crystal & system & theory & remark & ²⁹Si Fermi contact term [MHz] & b(²⁹Si) (A∥ = a + 2b) [MHz] \\
\hline
Si & interstitial C next to interstitial N, charge 0, spin 1/2, about Cs symmetry, nucleus: Si with 1 C at 1.79 Å and 3 Si at 2.33 to 2.39 Å, 1.79 Å from the atom with the most spin & PBEsol on HSE06 geometries & the isotropic part lacks core polarization & 14.6 & 1.19 \\